crystal & case & functional & remark & result \\
\hline
a-TiO$_2$ slab with 4.1 surface OH per nm² & reaction O-[C3H9Si]* + MoCl5 → O-MoCl4* + [C3H9Si]Cl at a full inhibitor layer of (dimethylamino)trimethylsilane (bound by SiMe3(NMe2) + H* → SiC3H9* + C2H7N; 3.4 per nm²), less one molecule per cell,, 1.46 nm² supercell & rev-vdW-DF2//r2SCAN+rVV10 & not checked against measurements; from a constrained structure, not a true saddle; one patch of a glass that a learned potential made; the true top may be higher & ΔE$_{TS}$ (vs. separated reactants) -0.55 eV; surface reaction barrier starting from the adsorbed state 0.19 eV \\
pristine (100) surface of TiN & reaction MoO2Cl2 → MoO2Cl* + Cl* at a full inhibitor layer of thiophene (bound by thiophene → C4H3S* + ½ H2; 3.9 per nm²), 1.78 nm² supercell & r2SCAN+rVV10 & not checked against measurements; an unconfirmed saddle; its electronic state is in doubt; other bonds change too & ΔE$_{TS}$ (vs. separated reactants) -2.08 eV; E$_{TS}$(inhibited) − E$_{TS}$(uninhibited), each at its best site 1.88 eV \\
amorphous phase of Na$_2$Si$_2$O$_5$ & reaction Si-O + H2O → Si-OH + H-O of one molecule with one Si-O bond, one 1.67 Å bond screened for low product energy, nearest neighbours 4 O for the attacked Si and 2 Si plus 1 Na for the leaving O, whose remaining bonds lie 92° and 150° from this one & PBE0-D3(BJ) on r2SCAN+rVV10 geometries & barely checked against measurements; a learned potential made the glass; other bonds change too; probably about 0.2 eV too low, to judge by coupled cluster on molecules; the search is unsure in glasses with a metal & transition-state energy relative to the gas-phase molecule and pristine glass 0.68 eV \\
amorphous organosilicate dielectric (SiCOH) averaging 0.67 methyl groups per silicon atom (simulated as Si$_{27}$C$_{18}$O$_{45}$H$_{54}$) & reaction Si-CH3 + H2O → Si-OH + CH4 of one molecule with one Si-CH3 bond, averaged over 3 representative bonds & rev-vdW-DF2 on r2SCAN+rVV10 geometries & barely checked against measurements; the glass is a bond-switching model; probably about 0.2 eV too low, to judge by coupled cluster on molecules & transition-state energy relative to the gas-phase molecule and pristine glass 1.75 eV; E$_a$ (from the molecule's lowest state next to the bond) 2.10 eV \\